{"compound": "HfSiO4", "space_group": "I41/amd", "system": "interstitial W, in the growth that favours it most, with chemical potentials relative to the elements of 0 eV for W", "method": "r²SCAN with HSE06 band edges", "remark": "a lower state may be missing; an unsure finite-size correction; not checked against measurements", "formation energy at the VBM for charge state +6 [eV]": -9.51, "formation energy at the VBM for charge state +5 [eV]": -8.06, "formation energy at the VBM for charge state +4 [eV]": -4.88, "formation energy at the VBM for charge state +3 [eV]": -2.94, "formation energy at the VBM for charge state -4 [eV]": 32.58}
{"compound": "2H-molybdenum disulfide", "space_group": "P6_3/mmc, hexagonal", "system": "B_i, dopant-favourable growth limit, μ_B − μ_B(elemental) = -0.2 eV", "method": "r²SCAN+rVV10 with HSE06 band edges", "remark": "a lower state may be missing; not checked against measurements", "formation energy at the VBM for charge state +3 [eV]": 2.73, "formation energy at the VBM for charge state +2 [eV]": 2.85, "formation energy at the VBM for charge state +1 [eV]": 2.98, "formation energy at the VBM for charge state 0 [eV]": 3.75, "formation energy at the VBM for charge state -1 [eV]": 4.33, "formation energy at the VBM for charge state -2 [eV]": 5.76}
{"compound": "bixbyite indium oxide", "space_group": "Ia-3, cubic", "system": "Ru_i, dopant-favourable growth limit, μ_Ru − μ_Ru(elemental) = 0 eV", "method": "r²SCAN with HSE06 band edges", "remark": "a lower state may be missing; not checked against measurements", "formation energy at the VBM for charge state +2 [eV]": -1.21}
{"compound": "HfO2 (hafnium oxide)", "space_group": "Pca2_1, orthorhombic", "system": "P_O, substitutional 4a site bonded to 3 Hf and 1 O, mean bond length at the site 2.21 Å, atoms exchanged with the pure elemental phases", "method": "HSE06", "remark": "an unsure finite-size correction; not checked against measurements", "formation energy at the VBM for charge state +7 [eV]": -10.74}
{"compound": "In4AsP3", "space_group": "P-43m, cubic", "system": "Si_P, ordered phase of the alloy, optimal growth conditions for incorporation, chemical potentials of 0 eV (Si) and -0.7 eV (P) relative to their elemental references", "method": "r²SCAN+rVV10 with HSE06 band edges", "remark": "the defect may not keep this charge in a larger cell; not checked against measurements", "formation energy at the VBM for charge state +1 [eV]": 1.82}
{"compound": "HfZrO4 (HZO)", "space_group": "P2_1, monoclinic", "system": "W_Hf, ordered phase of the alloy, optimal growth conditions for incorporation, chemical potentials of 0 eV (W) and -5.11 eV (Hf) relative to their elemental references", "method": "r²SCAN with HSE06 band edges", "remark": "not checked against measurements", "formation energy at the VBM for charge state +2 [eV]": -5.52, "formation energy at the VBM for charge state +1 [eV]": -2.45, "formation energy at the VBM for charge state 0 [eV]": 0.90, "formation energy at the VBM for charge state -1 [eV]": 5.55, "formation energy at the VBM for charge state -2 [eV]": 10.34, "formation energy at the VBM for charge state -3 [eV]": 15.26}
{"compound": "h-boron nitride", "space_group": "P6_3/mmc, hexagonal", "system": "P_B, growth conditions chosen to minimise the dopant's formation energy, chemical potentials of 0 eV (P) and -1.77 eV (B) referenced to the elements", "method": "r²SCAN+rVV10 with HSE06 band edges", "remark": "an unsure finite-size correction; not checked against measurements", "formation energy at the VBM for charge state +2 [eV]": -0.95}
{"compound": "4H-silicon carbide", "system": "Ge_C, Wyckoff 2b site with 4 Si neighbours, mean distance 1.88 Å, under the most favourable growth conditions, Δμ_Ge = 0 eV and Δμ_C = -0.59 eV relative to the elemental phases", "method": "r²SCAN with HSE06 band edges", "remark": "not converged with the cell's size; not checked against measurements", "formation energy at the VBM for charge state +1 [eV]": 3.45, "formation energy at the VBM for charge state 0 [eV]": 4.10, "ΔH_f (E_F = E_VBM + E_g/2) [eV]": 4.10}